First-principles data

GaAlAs2 (P-4m2) doped with cadmium to 3.4×10²⁰ cm⁻³ (3.12% of the gallium sites), ordered alloy, neutral dopants in a periodic supercell, undoped r2SCAN lattice parameters, without SOC / LAK on r²SCAN geometries (remark: not checked against measurements) / conduction band energy at the Γ point with respect to the CBM in the pristine host: 0.144 eV / Γ-valley energy relative to the conduction band edge (doped minus undoped): 0.000 eV / height of the conduction valley at 0.94 of the Γ-to-M distance above the conduction band minimum in the pristine host: 0.248 eV / doped-minus-undoped energy of the conduction valley at 0.94 of the way from Γ to M relative to the conduction band edge: -0.010 eV